Computed values

formula	symmetry	theory	remark	formation energy per atom [eV/atom]
In4P	P-3m1	r2SCAN meta-GGA	-	-0.06
Y3AlTe6	R-3	BLYP	doubtful: it includes the strain energy of another functional's geometry	-1.18
Hf3VTe8	R-3m	r2SCAN+D3(BJ)	doubtful: it includes the strain energy of another functional's geometry	-0.82
In3Al4P4Sb3	R3m	r2SCAN meta-GGA	-	-0.32
Ca2MnSbO6	C2/m	DFT-LDA	not the ground state; doubtful: it includes the strain energy of another functional's geometry	-2.39
TcAgF6	R-3	PET-MAD-S 1.6 (machine-learned potential)	-	-1.95
CdCu3S3Se	Pmm2	PET-OMAD-S (machine-learned potential)	-	-0.26
BaAgBiTe3	P21/m	DFT (PBEsol)	-	-0.71